CH2CC(a) → CHCC(a) + H(a) on the Si-terminated (10-12) face of NbSi2; rev-vdW-DF2; C-H distance in the transition state (breaking bond): 1.66 Å; magnitude of the transition state's imaginary frequency (rigid slab): 981 cm-1; net Bader charge on the adsorbate in the transition state: -2.96 e; zero-point correction to the forward barrier: -0.14 eV
reaction Ta(Cp)* → Ta(cyclo[CCHCHCHCH])* + H* on N-terminated ε-TaN(10-11); rev-vdW-DF2; C-H distance in the transition state (breaking bond): 1.51 Å; magnitude of the transition state's imaginary frequency (rigid slab): 1136 cm-1; net Bader charge on the adsorbate in the transition state: 0.42 e; zero-point correction to the forward barrier: -0.13 eV
Ru(C2H5)* + O* -> Ru(C2H4)* + OH* on Ru (10-11); rev-vdW-DF2; C-H distance in the transition state (breaking bond): 1.50 Å; H-O distance in the transition state (forming bond): 1.20 Å; magnitude of the transition state's imaginary frequency (rigid slab): 1249 cm-1; net Bader charge on the adsorbate in the transition state: -0.62 e; zero-point correction to the forward barrier: -0.14 eV
the reaction CH3N(CH)CH2CN(CH3)CH3* → CH3N(CH)CH2CN(CH2)CH3* + H* on Co(0001); rev-vdW-DF2; C-H distance in the transition state (breaking bond): 1.49 Å; magnitude of the transition state's imaginary frequency (rigid slab): 995 cm-1; net Bader charge on the adsorbate in the transition state: -0.91 e; zero-point correction to the forward barrier: -0.17 eV
CH3CHCHC* dissociation to CH3CCHC* + H* on the IrAl(110) surface exposing both Al and Ir; rev-vdW-DF2; C-H distance in the transition state (breaking bond): 1.54 Å; magnitude of the transition state's imaginary frequency (rigid slab): 848 cm-1; net Bader charge on the adsorbate in the transition state: -1.30 e; zero-point correction to the forward barrier: -0.17 eV
dissociation of adsorbed cyclo[C(CH3)CH2CH2CH2CH2] into cyclo[C(CH3)CH2CH2CH2CH]* and H* on Ir(211); rev-vdW-DF2; C-H distance in the transition state (breaking bond): 1.36 Å; magnitude of the transition state's imaginary frequency (rigid slab): 351 cm-1; net Bader charge on the adsorbate in the transition state: 0.11 e; zero-point correction to the forward barrier: -0.10 eV
the reaction CH2OH* → CHOH* + H* on Si-terminated C54-TiSi2(111); rev-vdW-DF2; C-H distance in the transition state (breaking bond): 1.76 Å; magnitude of the transition state's imaginary frequency (rigid slab): 720 cm-1; net Bader charge on the adsorbate in the transition state: -1.06 e; zero-point correction to the forward barrier: -0.16 eV
decomposition of CH3CCHC* into CH2CCHC* and H* over Ni/Si-terminated NiSi(010) (lattice constants ordered b < a < c); rev-vdW-DF2; C-H distance in the transition state (breaking bond): 1.95 Å; magnitude of the transition state's imaginary frequency (rigid slab): 415 cm-1; net Bader charge on the adsorbate in the transition state: -2.21 e; zero-point correction to the forward barrier: -0.14 eV
CH2C(N)CH2O* + O* -> CH2C(N)CHO* + OH* on Cu (111); rev-vdW-DF2; C-H distance in the transition state (breaking bond): 1.31 Å; H-O distance in the transition state (forming bond): 1.33 Å; magnitude of the transition state's imaginary frequency (rigid slab): 1280 cm-1; net Bader charge on the adsorbate in the transition state: -1.93 e; zero-point correction to the forward barrier: -0.16 eV
reaction Ni(acac)* + O* → Ni(CH3C(O)CHC(CH2)O)* + OH* on Ni(111), acac: acetylacetonate; rev-vdW-DF2 (remark: the barrier may be too low, as DFT didn't follow the whole path); C-H distance in the transition state (breaking bond): 1.49 Å; H-O distance in the transition state (forming bond): 1.14 Å; magnitude of the transition state's imaginary frequency (rigid slab): 790 cm-1; net Bader charge on the adsorbate in the transition state: -0.90 e; zero-point correction to the forward barrier: -0.17 eV
reaction Mo(C6H6)* → Mo(cyclo[CCHCHCHCHCH])* + H* on Mo(110); rev-vdW-DF2; C-H distance in the transition state (breaking bond): 1.68 Å; magnitude of the transition state's imaginary frequency (rigid slab): 1084 cm-1; net Bader charge on the adsorbate in the transition state: -1.30 e; zero-point correction to the forward barrier: -0.18 eV
the reaction C2H2* → CHC* + H* on Rh(111) precovered with 4.0 CH3C per nm², 1.01 nm² cell; rev-vdW-DF2; C-H distance in the transition state (breaking bond): 1.60 Å; magnitude of the transition state's imaginary frequency (rigid slab): 880 cm-1; net Bader charge on the adsorbate in the transition state: -0.50 e; zero-point correction to the forward barrier: -0.18 eV
CH4* → CH3* + H* on the Si-terminated (10-11) surface of hexagonal MoSi2; rev-vdW-DF2; C-H distance in the transition state (breaking bond): 1.56 Å; magnitude of the transition state's imaginary frequency (rigid slab): 813 cm-1; net Bader charge on the adsorbate in the transition state: -0.43 e; zero-point correction to the forward barrier: -0.12 eV
CH3CC* → CH2CC* + H* on the Al-terminated θ-CuAl2(001) surface; rev-vdW-DF2; C-H distance in the transition state (breaking bond): 1.60 Å; magnitude of the transition state's imaginary frequency (rigid slab): 827 cm-1; net Bader charge on the adsorbate in the transition state: -1.96 e; zero-point correction to the forward barrier: -0.19 eV
elementary step CH3C(CH2)N* + * → CH3C(CH)N* + H* on W(110); rev-vdW-DF2; C-H distance in the transition state (breaking bond): 1.53 Å; magnitude of the transition state's imaginary frequency (rigid slab): 1040 cm-1; net Bader charge on the adsorbate in the transition state: -1.46 e; zero-point correction to the forward barrier: -0.12 eV
C2H5* dissociation to C2H4* + H* on the CoSi2(110) surface exposing both Co and Si; rev-vdW-DF2 (remark: the barrier may be too low, as DFT didn't follow the whole path); C-H distance in the transition state (breaking bond): 1.58 Å; magnitude of the transition state's imaginary frequency (rigid slab): 744 cm-1; net Bader charge on the adsorbate in the transition state: -0.34 e; zero-point correction to the forward barrier: -0.13 eV
reaction Ir(EtCp)(cod)* → Ir(cyclo[CCH2CH2CHCHCH2CH2CH])(EtCp)* + H* on Si-terminated IrSi(011) (axes b < a < c), cod: 1,5-cyclooctadiene; rev-vdW-DF2 (remark: the barrier may be too low, as DFT didn't follow the whole path; the barrier may be far too high, as the path may not begin at the reactant's lowest pose); C-H distance in the transition state (breaking bond): 1.57 Å; magnitude of the transition state's imaginary frequency (rigid slab): 497 cm-1; net Bader charge on the adsorbate in the transition state: 0.00 e; zero-point correction to the forward barrier: -0.11 eV
the reaction C2H6* → C2H5* + H* on Si-terminated PtSi(011) (axes b < a < c); rev-vdW-DF2; C-H distance in the transition state (breaking bond): 1.42 Å; magnitude of the transition state's imaginary frequency (rigid slab): 1176 cm-1; net Bader charge on the adsorbate in the transition state: -0.22 e; zero-point correction to the forward barrier: -0.14 eV
reaction Ti(N(CH3)2)* → Ti(CH3NCH2)* + H* on N/Ti-terminated TiN(100); rev-vdW-DF2 (remark: the barrier may be too low, as DFT didn't follow the whole path); C-H distance in the transition state (breaking bond): 1.53 Å; magnitude of the transition state's imaginary frequency (rigid slab): 1064 cm-1; net Bader charge on the adsorbate in the transition state: 0.10 e; zero-point correction to the forward barrier: -0.14 eV
CH2NH2(a) → CHNH2(a) + H(a) on the Si-terminated (111) face of NiSi2; rev-vdW-DF2; C-H distance in the transition state (breaking bond): 1.79 Å; magnitude of the transition state's imaginary frequency (rigid slab): 744 cm-1; net Bader charge on the adsorbate in the transition state: -0.73 e; zero-point correction to the forward barrier: -0.17 eV
reaction Ni(iPr-amd)2* → Ni(CH3CH(CH3)NC(CH3)NC(CH3)CH3)(iPr-amd)* + H* on Al/Ni-terminated NiAl(110) precovered with 2.4 CH3 per nm², 1.64 nm² cell, iPr-amd: N,N'-diisopropylacetamidinate; rev-vdW-DF2 (remark: the surface itself rearranges); C-H distance in the transition state (breaking bond): 1.50 Å; magnitude of the transition state's imaginary frequency (rigid slab): 545 cm-1; net Bader charge on the adsorbate in the transition state: -1.05 e